Simulation summary

Task: estimate the r²SCAN on r²SCAN+rVV10 geometries result for a surface Ir atom (bonded to H and 9 Ir; level with the adsorbate-free surface's top heavy atom; one of 2 alike) beside reacted SiH4 (split into SiH (on Ir) and 3 × H (on Ir)) on pristine iridium (111) substrate (surface coverage 0.98 nm⁻²) (remark: other products may be lower).
Answer: Ir Bader charge (ground state) -0.03 e and final-state Bader charge of Ir, including the core-hole charge -0.19 e